Computed values

initially bare TiN(100), after 5.6 exchanges per nm² of N for O, one impact of a neutral 25 eV Ar atom, along the normal, targeting a point 0.1 Å from the highest Ti, on a line 0.10 Å from Ti 0.2 Å below the top and 1.94 Å from N at the top, slab at 0 K, depths under the host's highest atom (negative = above) by r2SCAN molecular dynamics (remark: one trajectory, not a mean) => projectile depth in the 44.9 fs snapshot -1.32 Å, projectile depth in the 63.5 fs snapshot -1.97 Å, projectile depth in the 81.6 fs snapshot -2.64 Å, projectile depth in the 98.6 fs snapshot -3.28 Å, projectile depth in the 114.1 fs snapshot -3.86 Å, projectile depth in the 130.9 fs snapshot -4.49 Å
Si(100)-(2×1), with one Cl on each dimer atom, one impact of a neutral 50 eV Xe atom, incident along the normal, on a line that passes 1.91 Å from Si 1.2 Å below the top and 0.14 Å from Si 2.5 Å below the top, slab at 0 K, at the moment of the greatest force on the projectile by r2SCAN molecular dynamics (remark: the slab is thin for this impact; one trajectory, not a mean) => projectile depth d below the host's uppermost atom (d < 0 above it) 0.93 Å
amorphous SiO2 with 4.1 Si-CH3 per nm², one impact of a neutral 35 eV Ar atom, incident along the normal, on a line that passes 0.98 Å from H 1.2 Å above the top and 1.54 Å from H 1.4 Å above the top, slab at 0 K, depths below the host's highest atom, negative above it by r2SCAN molecular dynamics (remark: one trajectory, not a mean; a learned potential made the glass) => projectile depth in the 1 fs snapshot -3.99 Å, projectile depth in the 6 fs snapshot -3.35 Å, projectile depth in the 11 fs snapshot -2.70 Å, projectile depth in the 16.1 fs snapshot -2.07 Å, projectile depth in the 22.5 fs snapshot -1.36 Å, projectile depth in the 29 fs snapshot -0.73 Å
fluorinated (-111) facet of m-HfO2 carrying 18.3 F per nm², one impact of a neutral 25 eV F atom, θ = 0°, impact point 0.1 Å from the uppermost Hf atom, impact parameter 0.54 Å to an F at +1.8 Å and 0.10 Å to an Hf at 0 Å relative to the top, T_s = 0 K, depth positive below the highest host atom, negative above by r2SCAN molecular dynamics (remark: one trajectory, not a mean) => projectile depth in the 25.7 fs snapshot -1.82 Å, projectile depth in the 33.2 fs snapshot -1.46 Å, projectile depth in the 56.8 fs snapshot -1.20 Å, projectile depth in the 114.6 fs snapshot -1.42 Å, projectile depth in the 142.3 fs snapshot -1.40 Å, projectile depth in the 225.9 fs snapshot -1.73 Å